Q: What does r2SCAN-L give for TaRhNiZn (I-4m2)?
A: The mean density of states in a window of roughly ±0.2 eV centred on EF is 0.587 states/eV per atom and the mean Fermi velocity ⟨vF⟩ is 1.614 10⁵ m/s.

Task: estimate the rVV10 result for an atomically thin sheet of ReSTe (P-1) (2 ML).
Answer: cleavage energy 0.5 J/m²